DFT results

Au2 Cu1 Pb1 Te4 [I$\bar{4}$2m, tetragonal]; vdW-DF2; D(E) averaged from about 0.2 eV below to about 0.2 eV above E$_{F}$ 0.574 states/eV per atom
Ni2HfGe2 [I4/mmm]; PBEsol; D(E) averaged from about 0.2 eV below to about 0.2 eV above E$_{F}$ 0.557 states/eV per atom